N12 gives monoclinic Sn7Ge5Si2 in Cm a density of states within about 0.4 eV of the Fermi level of 0.079 states/eV per atom. PBEsol predicts that La2CoPtC in P4/mmm (on the lattice of La2CoAuC) has a magnetic moment of 0.00 μB per atom. PET-OMAD-S (machine-learned potential) predicts that rhombohedral GaIn4AsSb4 in R3m has an elastic constant C44 of 18.78 GPa, a Poisson's ratio (Hill average) of 0.302, a Vickers hardness (empirical estimate) of 2.989 GPa, a longitudinal speed of sound in a polycrystal of 3.528 km/s, a transverse speed of sound in a polycrystal of 1.877 km/s and an elastic Debye temperature of 196.2 K. HSE06 gives Hf2NbSe3Te3 in P3m1 (+2% biaxial strain in the (0001) plane, other dimensions held) a density of states within about 0.2 eV of the Fermi level of 0.310 states/eV per atom. evGW0@r²SCAN predicts that rhombohedral indium gallium arsenide (InGa6As7) in R3m has a computed band gap of 1.17 eV. PBEsol predicts that monoclinic aluminum niobium oxide (AlNbO4) in P2/c has a lowest optical phonon at the zone centre (negative if imaginary) of 153.8 cm⁻¹, a mean electronic relative permittivity of 5.046 and a long-wavelength refractive index (mean over directions) of 2.246. r2SCAN predicts that monoclinic tantalum niobium platinum silicide (TaNb3Pt2Si4) in Cm has a formation energy of -0.75 eV per atom. PET-OMat-S (machine-learned potential) gives tetragonal Ca-Ir-In compound CaIr2In7 in I4/mmm a bulk modulus of 65 GPa. rVV10 gives triclinic AgSb2Br12 in P-1 a bulk modulus of 19 GPa. r2SCAN gives orthorhombic HfV3CN2 in Imm2 (on the lattice of HfNb3CN2) a computed band gap of 0.00 eV. SOGGA gives monoclinic nickel sulfide (Ni3S) in C2/m (at 15 GPa) a density of states within about 0.2 eV of the Fermi level of 0.840 states/eV per atom. r2SCAN predicts that rhombohedral Ga2Al5P4As3 in R3m (+0.5% biaxial strain in the (10-10) plane) has a volume of 21.6 Å³ per atom.